DFT results

When LiAgBe$_4$ (F$\bar{4}$3m) is calculated with r2SCAN+rVV10, the magnetization M is 0.00 μB per atom.
When Ra$_2$SrBr$_6$ (P$\bar{6}$) is calculated with r2SCAN+rVV10, the magnetization M is 0.00 μB per atom.
We ran HSE06 hybrid DFT on Ba2LuNbO6 (Fm-3m) and found that its magnetization M is 0.00 μB per atom.
When Rb$_3$HfSbS$_2$ (Cm) is calculated with DFT (PBE), the magnetization M is 0.00 μB per atom.